Calculated properties

α-quartz silicon(IV) oxide (P3_221, #154), F(i)-N(O) pair, lowest-energy configuration for each charge state | r2SCAN meta-GGA (remark: not checked against measurements) | charge-state transition level (+1/0) referenced to the VBM: 0.91 eV | pressure coefficient of the (+1/0) charge transition level with respect to the valence band edge: 23 meV/GPa | d(EC − ET)/dp, +1/0 level: 70 meV/GPa
amorphous InZnO_x (In/Zn = 1/1), Zn atom (bonded to 4 O; to 5 O without the defect; 2.53 Å from the defect) at an O vacancy (charge +2; the missing O was bonded to 3 In and 2 Zn; nearest metals In at 2.0 Å, In at 2.4 Å, Zn at 2.5 Å, Zn at 2.7 Å and In at 2.7 Å) | LAK on r²SCAN geometries (remark: such values missed their lab check; a learned potential made the glass) | ⁶⁷Zn NMR quadrupolar coupling parameter C_Q: 12.0 MHz
electron-induced loss of a singly charged hydrogen cation from gas-phase SnH(OH)3 leaving neutral Sn(OH)3 and 2 free electrons | PBE0-D3(BJ)//ωB97X-D3(BJ) (remark: not checked against measurements) | Eth (thermochemical, 0 K): 16.53 eV
gaseous SiH3(OPh), name: (phenoxy)silane | B2GP-PLYP-D3(BJ)//ωB97X-D3(BJ) (remark: not checked against measurements) | IE_v: 8.64 eV | adiabatic IP: 8.29 eV
bare Si(100), with buckled dimers (p(2×2)), Cl atom (bonded to Si, and to Si of the surface) of intact adsorbed SiMe3Cl, coverage 0.85 per nm² | r²SCAN on r²SCAN+rVV10 geometries (remark: at best metastable, as a reacted form is lower) | net Bader charge of the chlorine atom in the ground state: -0.77 e | Q_Bader of Cl (final state, incl. core-hole charge): -0.08 e | gain in QTAIM electron population of the adsorbate due to the core hole (exaggerates the charge transfer): 0.19
cubic boron monoarsenide, W(B), q = -1, W relaxed into a vacancy–W_i-like complex, phonon–electron scattering omitted, n_def = 1 × 10^20 cm^-3 | PBEsol (partly with r²SCAN force constants) + T-matrix and Boltzmann transport (remark: the same calculation in r2SCAN missed its lab check on dopants that give free carriers; rough, as its electronic state depends on the k-points; sensitive to a small gap between the defect's levels) | lattice thermal conductivity κL at 300 K in the mass-only approximation for defect scattering: 120 W/m·K | LTC at 300 K with the defect modelled solely by changes in interatomic force constants: 75.6 W/m·K
C2H2/W(110), clean surface, undissociated, 0.88 molecules/nm² | rev-vdW-DF2 | closest bonding distance of adsorbate C to surface W: 2.15 Å
amorphous In-Ga-Zn oxide (In:Ga:Zn = 5:1:3), O atom (neighbours Ga at 1.87 Å (which has 3 O), In at 2.14 Å (6 O), In at 2.32 Å (5 O); 3.74 Å from the defect) at an O vacancy holding one H (charge -1; as H on metal; the missing O was bonded to 1 Ga and 2 Zn; nearest metals Zn at 2.0 Å, Zn at 2.0 Å, Ga at 2.1 Å, In at 2.6 Å and Ga at 3.3 Å) | LAK on r²SCAN geometries (remark: such values missed their lab check; a learned potential made the glass; metals trap two of the electrons, and in HSE06 such forms are almost never as stable as charge +1) | C_Q(¹⁷O): 2.39 MHz | asymmetry ηQ of the quadrupole coupling tensor: 0.75
aqueous-phase conversion of [AsO2(OH)2]⁻ to [AsO2(HO2)(OH)]⁻ by H2O2 with release of H2O, ligand, in any protonation state: peroxide | PBE0-D3(BJ)/SMD//B3LYP-D4 with 12 explicit outer waters (remark: not checked against measurements, and ωB97M-V/SMD's mean absolute error on binding constants is 1.8 log units) | log10(Keq) at T = 25 °C: -3.0
gaseous Fe(C6H6)⁺, quartet, cation of: (benzene)iron | ωB97X-D3(BJ) (remark: a structure keeps a stray imaginary mode) | minimum Fe–C distance between central atom and ligand: 2.248 Å | largest Fe–C separation between centre and ligand: 2.303 Å
gaseous Fe(PF3)2⁺, quartet, cation of: bis(trifluorophosphine)iron | ωB97X-D3(BJ) | Fe–P distance (center to ligand): 2.302 Å | P-Fe-P bond angle: 180 deg
wurtzite zinc monoxide (P6_3mc, #186), H(i)-Va(Zn) pair, charge +1, spin 1, about Cs symmetry, nucleus: O with 3 Zn at 2.01 to 2.02 Å, with the most spin, mean of 2 alike | r²SCAN on HSE06 geometries (remark: in a test radical the isotropic part was over 25% off the all-electron value) | isotropic ¹⁷O hyperfine constant A_iso: -30.8 MHz | electron–nuclear dipolar coupling constant T for ¹⁷O (A∥ = A_iso + 2T): -37.1 MHz
6.25% Si-substituted polar orthorhombic HfO2 (Pca21) with layer-by-layer dopant filling of adjacent cation planes normal to b, zero stress, Hf30Si2O64 supercell, homogeneous polarization switching via the tetragonal phase | DFT-LDA (remark: the same calculation in r2SCAN+rVV10 missed its lab check; real films switch at far lower fields) | intrinsic switching field from the maximum slope of the energy path, forward: 10.6 MV/cm | intrinsic coercive field for backward switching, from the steepest slope of the energy path: 10.3 MV/cm
gas-phase protolysis MoO2Br2 + (CH3)2NNH2 → MoO2(CH3N(CH3)NH)Br + HBr | CCSD(T)//ωB97X-D3(BJ) (remark: the same calculation in ωB97M-V missed its lab check on transition metals' reaction enthalpies) | ΔH_rxn at 298 K: -6.3 kJ/mol
zinc-blende carborundum, C(Si), lowest-energy configuration for each charge state | DD-r²SCAN (remark: not checked against measurements) | defect relaxation volume for q = 0: -9.7 Å^3 | formation energy sensitivity to equibiaxial tensile strain in the (001) plane for the defect with charge 0, ∂E_form/∂ε: 192 meV/% | strain coefficient of the formation energy for uniaxial stress along [110], tension positive, charge state q = 0: 102 meV/%
reaction MoH2Cp2* → MoH2(cyclo[CCHCHCHCH])(Cp)* + H* on Mo(110) precovered with 1.1 (Cp) per nm², cell cross-section 1.75 nm^2 | optB88-vdW//rev-vdW-DF2 (remark: the same calculation in rev-vdW-DF2 missed its lab check on clean surfaces' barriers) | transition-state energy referenced to the vapor-phase reactant: -3.12 eV
gaseous Hf(OMe)4(AsH3) | PBE0-D3(BJ) | R(Hf-O), central atom-ligand: 1.918 Å | R(Hf-As), central atom-ligand: 3.603 Å | intrinsic atomic orbital (IAO) charge of the central Hf atom: 1.55 e | QTAIM charge on the central Hf: 2.69 e
amorphous InGaZnO4 (cooled at 270 K/ps), Zn atom (neighbours O at 1.94, 2.07 and 2.08 Å; nearest metal In at 2.82 Å; 1.66 Å from the defect) with the most spin in its sphere at an O vacancy holding one H (charge 0; as H on metal; the missing O was bonded to 1 In, 1 Ga and 1 Zn; nearest metals Zn at 1.7 Å, In at 2.1 Å, Ga at 2.5 Å, Zn at 3.2 Å and Zn at 3.5 Å) | r2SCAN meta-GGA (remark: a learned potential made the glass; this form is never the stable one in HSE06) | s-like net spin within the atom's PAW radius: 0.088 electrons | p-electron spin moment of the atom within its PAW sphere: 0.060 electrons | d contribution to the atomic spin moment inside the PAW sphere: 0.000 electrons
OH-terminated amorphous Al2O3 (7.2 OH nm⁻²), reaction O-H* + SiCl4 → O-SiCl3* + HCl, 1.11 nm² supercell, gas pressure 10 Pa | transition-state theory on ωB97M-V//r²SCAN+rVV10 (remark: r2SCAN+rVV10 missed its lab check on sticking probabilities; a higher saddle may lie on the way; includes a surface proton's move; one patch of a glass that a learned potential made; other bonds change too; the slab has a lower form) | activation energy of the reaction from the adsorbed state, from the local Arrhenius slope at 250 °C: 0.19 eV | log10(k/s⁻¹) from the adsorbed state at 250 °C: 10.7
O vacancy near the interface of SiO2 on Si3N4, at a depth of 5.2 Å in amorphous SiO2 from interface 2, 2-fold coordinated by Si, EF = E_VBM of a-Si3N4, relative to molecular O2 | HSE06 hybrid DFT (remark: one site in one model; not converged with the cell's size; not checked against measurements) | E^f (q = +2): 4.36 eV
fluorine-covered rutile SnO2(110) carrying 4.7 terminally bound and 4.7 bridge-bonded F per nm², onto which 0.8 HF per nm² have been adsorbed, reaction HF(g) → HF(surface, split or whole), 1.29 nm^2 surface supercell | RPBE//r²SCAN+rVV10 (remark: not checked against measurements; sensitive to the slab's thickness) | cumulative average reaction energy up to this coverage, starting from zero: -0.01 eV
InAs (F-43m), twin lamella three spacings thick on (111), both faces together, repeated every 53 Å | r2SCAN meta-GGA (remark: not checked against measurements; a shift away from the gap comes only from the repetition) | calculated band-gap shrinkage: -0.004 eV | valence band maximum relative to that of the perfect crystal: 0.007 eV | conduction band minimum relative to that of the pristine bulk: 0.012 eV
gas-phase reaction Si(CH3)3(N(CH3)2) + Si(NH2)4 → Si(CH3)3(NH2) + Si(NH2)3(N(CH3)2), second reactant: a molecular model of an amino group; surface modeled: silicon nitride | ωB97X-D3(BJ) | Si-N distance (new bond, first product): 1.73 Å | Mayer bond order of the new Si-N bond in the first product: 1.15 | charge on Si in the first product from Hirshfeld population analysis: 0.41 e | length of the newly formed Si–N bond in the second product: 1.72 Å | BO_Mayer(Si–N) of the new bond in product 2: 1.11 | Si Hirshfeld charge (product 2): 0.47 e
alpha-gallium sesquioxide (R-3c, #167), Sn(Ga), +1 charge state, 1 × 10²⁰ defects per cm³, excluding scattering by free carriers, isotropic average | HSE06 (partly with r²SCAN force constants) + T-matrix and Boltzmann transport (remark: the same calculation in r2SCAN missed its lab check on dopants that give free carriers; the defect's scattering is probably a little low) | lattice thermal conductivity κL at 200 K: 23.5 W/m·K | lattice thermal conductivity κL at 400 K: 10.3 W/m·K | lattice thermal conductivity κL at 600 K: 6.79 W/m·K
interstitial H in amorphous Ga-Zn-O with an Ga/Zn atomic ratio of 2/1, model 5 (168 atoms/cell) | HISS (remark: a learned potential made the glass; not checked against measurements) | E_CBM − ε(+1/-1) for the lowest-energy site at each q (hydride only at q = -1): 0.60 eV | +1/-1 transition level depth below the conduction band edge, from the global-minimum site of each charge state: 0.60 eV
bare Cu(111) slab, reaction Ru(EtCp)(dmpd) → C14H19Ru* + H* (by C-H scission; Ru(EtCp)(dmpd) = (2,4-dimethylpentadienyl)(ethylcyclopentadienyl)ruthenium), 0.88 nm² supercell, gas pressure 10 Pa | transition-state theory on optB88-vdW//r²SCAN+rVV10 (remark: r2SCAN+rVV10 missed its lab check on sticking probabilities; assumes that the H is carried off; crowded by its periodic images) | log10 of the net rate per site in s⁻¹ at 150 °C, ignoring competing reactions: -1.9 | log10 of the net rate per site in s⁻¹ at 250 °C, ignoring competing reactions: -1.5 | log10 of the net rate per site in s⁻¹ at 350 °C, ignoring competing reactions: -1.4 | log10 of the net rate per site in s⁻¹ at 450 °C, ignoring competing reactions: -1.2
V-doped 2H-MoS2 (P63/mmc) with 2% of Mo sites substituted (3.7×10²⁰ cm⁻³), layered crystal in bulk form, neutral dopant superlattice, r2SCAN+rVV10 cell parameters of the undoped host, SOC excluded | r²SCAN on r²SCAN+rVV10 geometries (remark: the same calculation in HSE06 missed its lab check) | calculated change in Eg with doping (host-like valence edge to host-like conduction edge): -0.028 eV
Rh (Fm-3m), Al on Rh's site at the coherent twin boundary on (111) | r2SCAN meta-GGA (remark: not checked against measurements) | E_seg at the site nearest the fault plane, negative for binding: -0.068 eV | E_seg at the most stable site near the fault, negative for binding: -0.084 eV
free-standing (110) slab of tetragonal (P42/nmc) ZrO2 with 4 cation layers, indices referred to a 3.6 × 3.6 × 5.2 Å cell, in-plane lattice parameters optimized, as-cut areas used, clean surfaces, symmetry-constrained | LDA on r²SCAN+rVV10 geometries (remark: not checked against measurements; keeps its phase only while its symmetry is held) | surface energy σ (mean of both faces): 2.2 J m-2 | E_rel (reference: bulk monoclinic P21/c): 951.1 meV per cation | absolute electrostatic potential energy difference between the vacuum regions on either side of the slab: 0.00 eV
gas-phase bond cleavage in SiF3(OCH2CF3)⁻ yielding SiF2(OCH2CF3) + F⁻ | ωB97M-V//ωB97X-D3(BJ) (remark: not checked against measurements; the ion is at best metastable) | dissociation energy D_0: 3.44 eV
Sc + Ba system (two neutral atoms in free space), for the lowest-energy unrestricted determinant found | scalar-relativistic MP2 (remark: less sure, as one determinant describes the pair poorly; unlike r2SCAN's) | number of spin-up minus spin-down electrons with the atoms 2.4 Å apart: 1
SiH2F* → SiHF* + H* on Si/Ti-terminated Ti5Si3(0001) | harmonic transition-state theory on optB88-vdW//rev-vdW-DF2 (remark: the same calculation in rev-vdW-DF2 missed its lab check on barriers; the program warned about an electronic state) | log10 k_fwd (s⁻¹) at 200 °C: 8.1 | log10 k_fwd (s⁻¹) at 300 °C: 8.9 | log10 k_fwd (s⁻¹) at 400 °C: 9.5 | log10 of the reverse reaction rate per site in s⁻¹ at unit coverages and 300 °C: 3.0